First-principles data

| formula | space group | functional | unscreened plasma energy of free electrons [eV] | least unscreened plasma energy over polarisations [eV] | lowest plasmon [eV] | plasmonic quality −ε1/ε2 at 633 nm | sunlight absorbed by an opaque piece [%] | daylight through a 10 nm film [%] |
|---|---|---|---|---|---|---|---|---|
| BaPdZn2Ga | Imm2 | r2SCAN | 4.86 | 4.13 | 10.64 | 0.75 | 35 | 35 |
| La2IrZn3 | No. 8 | r2SCAN | 3.29 | 2.67 | 12.62 | 0.30 | 39 | 27 |